Calculated properties

chlorine-terminated Si(110) surface, reaction SiCl2(g) + Cl* → SiCl3* (insertion in a surface bond) at a surface Si atom, slab model with a 1.25 nm² lateral cell
functional: transition-state theory on r2SCAN+rVV10
remark: not checked against measurements; includes the strain of a crowded layer
log10 of the surface reaction rate constant in s⁻¹, starting from the adsorbed state, at 800 °C: 5.7